Computed values

## ferrous pyrophosphate (#12)
LDA+SOC results
magnetic moment: 0.73 μB/atom

## MnZnSe2 (P-4m2)
HSEsol results
remark: not the ground state
magnetic moment: 1.25 μB/atom

## FeCoNi₂ (#123), +1% biaxial strain in the (001) plane
PBEsol results
magnetic moment: 1.39 μB/atom

## CaMnF6 (R-3), -3% uniaxial strain along [0001]
HISS results
magnetic moment: 0.38 μB/atom